First-principles data

Calculations on Bi4LuYLi6 [C2/m] with PET-OMAD-S (machine-learned potential) yield a bulk modulus K of 38 GPa.
Calculations on Ta4Ni2S7O5 [Amm2] with MACE-MPA-0 (machine-learned potential) yield a bulk modulus K of 44 GPa.
Calculations on RhSrRbF6 [P312] with DFT-PBEsol yield a bulk modulus K of 53 GPa.
With DFT-PBEsol, we obtain for RhZr2Ge [P2_1/m] a bulk modulus K of 149 GPa.
Calculations on YLu5O9 [P3m1] with DFT-PBEsol yield a bulk modulus K of 161 GPa.
Calculations on Cu4As [I4/m] with hybrid DFT (HSE06) yield a bulk modulus K of 117 GPa.
Calculations on Ti3W2Ta4 [P-3m1] with PET-MAD-S 1.6 (machine-learned potential) yield a bulk modulus K of 139 GPa.
With hybrid DFT (HSE06), we obtain for Au2IrZn3 [P4/mmm] a bulk modulus K of 142 GPa.
With DFT (r2SCAN), we obtain for CuSiPS [R3m] a bulk modulus K of 102 GPa.
With DFT (r2SCAN), we obtain for rocksalt CaTe [Fm-3m] a bulk modulus K of 40 GPa. As measured, it has a bulk modulus of 42 GPa (rock-salt).
With MACE-MPA-0 (machine-learned potential), we obtain for Y4GaInSb6 [Cm] a bulk modulus K of 40 GPa.
With MACE-MPA-0+D3(BJ) (machine-learned potential), we obtain for CaH2CdO2Cl2 [P3m1] a bulk modulus K of 39 GPa.
Calculations on MgSc2C [R-3m] with DFT-PBEsol yield a bulk modulus K of 66 GPa.
Calculations on GaPdBa2 [R3m] with DFT-PBEsol yield a bulk modulus K of 17 GPa.
With DFT-PBEsol, we obtain for Sn2FeNi9 [Immm] a bulk modulus K of 196 GPa.
With DFT-PBEsol, we obtain for Zn2BeSeTe2 [P6_3mc] a bulk modulus K of 57 GPa.
With SevenNet-0 (machine-learned potential), we obtain for In2B2O4SeS [Cm] a bulk modulus K of 32 GPa.
With MACE-MPA-0 (machine-learned potential), we obtain for Al5As2Sb3 [R3m] a bulk modulus K of 58 GPa.
With DFT-PBEsol, we obtain for Al2GaAs2Sb [I-4m2] a bulk modulus K of 64 GPa.
With optB88-vdW, we obtain for GaRuMg [Pmmm] a bulk modulus K of 101 GPa.
Calculations on MoTa7 [Cmmm] with PET-OMat-S (machine-learned potential) yield a bulk modulus K of 190 GPa.
With DFT-PBEsol, we obtain for InRhHf4 [P4/mmm] a bulk modulus K of 131 GPa.
With SevenNet-l3i5 (machine-learned potential), we obtain for Pb2SrRb2Se4 [C2/m] a bulk modulus K of 16 GPa.
With DFT (r2SCAN), we obtain for W2Rh [Fd-3m] a bulk modulus K of 262 GPa.